Simulation summary

* Cu on Zr's site in amorphous Zr41Si11N48, mean over sites: PBEsol on r²SCAN geometries (remark: not checked against measurements; a learned potential made the glass; some hops differ from the host atom's; some hops don't start from their lowest state; sites were chosen for an easy hop of the host's atom) energy gained on bringing a Zr vacancy from far away to a neighbouring site -1.00 eV
* Mo on Zr's site in amorphous ZrB2, mean over sites: PBEsol on r²SCAN geometries (remark: not checked against measurements; a learned potential made the glass; sites were chosen for an easy hop of the host's atom) energy gained on bringing a Zr vacancy from far away to a neighbouring site 0.03 eV
* Au_Zr in a-Ni50Zr50, site-averaged: RPBE on r²SCAN geometries (remark: not checked against measurements; a learned potential made the glass; only 1 site gave a value; sites were chosen for an easy hop of the host's atom) energy gained on bringing a Zr vacancy from far away to a neighbouring site -0.14 eV, ΔE‡ for the hop into a neighboring Zr vacancy 0.49 eV
* Rh_Zr in a-ZrB2, site-averaged: PBEsol on r²SCAN geometries (remark: not checked against measurements; a learned potential made the glass; some hops differ from the host atom's; sites were chosen for an easy hop of the host's atom) energy gained on bringing a Zr vacancy from far away to a neighbouring site 0.17 eV, vacancy-mechanism activation energy referenced to Zr self-diffusion, ΔE_m − E_b with E_b positive for attraction -0.15 eV
* Al on Zr's site in amorphous Ru50Zr50, mean over sites: RPBE on r²SCAN geometries (remark: not checked against measurements; a learned potential made the glass; only 1 site gave a value; sites were chosen for an easy hop of the host's atom) energy gained on bringing a Zr vacancy from far away to a neighbouring site 0.02 eV, ΔE‡ for the hop into a neighboring Zr vacancy 0.29 eV